ordered Sr2Ta1.5Nb0.5O7 [#38] by r²SCAN => mean bond length at the Nb site for 6-fold coordination 2.010 angstrom
WNb3C4 [#42] by r²SCAN => mean bond length at the Nb site for 6-fold coordination 2.266 angstrom
Ni2NbMn5Ta4 [#12] by r²SCAN => mean bond length at the Nb site for 6-fold coordination 2.432 angstrom, mean bond length at the Mn site for 6-fold coordination 2.408 angstrom
VWNbTaS8 [#25] by r2SCAN+D3(BJ) => mean bond length at the Nb site for 6-fold coordination 2.457 angstrom
TaNb3Se8 [Imm2] by r2SCAN+D3(BJ) => mean bond length at the Nb site for 6-fold coordination 2.598 angstrom
ordered Ta1.5Nb0.5SnO6 [#1] by HSE06 => mean bond length at the Nb site for 6-fold coordination 2.008 angstrom
Ni2Nb5MnTa4 [#12] by r²SCAN => mean bond length at the Nb site for 6-fold coordination 2.594 angstrom, mean bond length at the Mn site for 6-fold coordination 2.562 angstrom
ZrNb3Ti2Ge4 [Amm2] by r²SCAN => mean bond length at the Nb site for 6-fold coordination 2.704 angstrom
LuScNb2O8 [P2] by r²SCAN => mean bond length at the Nb site for 6-fold coordination 2.011 angstrom
ordered Ta0.75Nb0.25O2F [#25] by HSE06 => mean bond length at the Nb site for 6-fold coordination 1.974 angstrom
NbTaZnN4 [#74] by GGA-PBEsol => mean bond length at the Nb site for 6-fold coordination 2.089 angstrom
VNbMo2Se8 [#25] by r2SCAN+D3(BJ) => mean bond length at the Nb site for 6-fold coordination 2.573 angstrom